Crystal & Case & Theory & Remark & Computed mean position of the second-lowest majority-spin-channel impurity band within the gap with respect to the valence-band top [eV] & Computed bottom of the second-lowest majority-spin impurity band in the gap above the valence band edge [eV] & Computed top of the second-lowest majority-spin impurity band in the gap above the valence band edge [eV] & Filled fraction of the second-lowest in-gap impurity band (majority spin) [%] & Percentage of the second-lowest majority-spin gap impurity band residing on the Mo atom [%] & Site-projected weight on the neighbors of Mo (second in-gap impurity band from the bottom, majority spin) [%] \\
\hline
Mo_Zn-doped MgZnO$_{2}$ (Pmc2_1, 3.12% of Zn sites, 6.6×10^20 cm^-3) & ordered alloy, periodic array of neutral dopants, at the undoped r2SCAN lattice, site symmetry 1, no spin-orbit coupling & LAK on r2SCAN geometries & not checked against measurements; another form is close in energy, and other methods may prefer it & 2.56 & 2.53 & 2.57 & 100 & 69 & 22 \\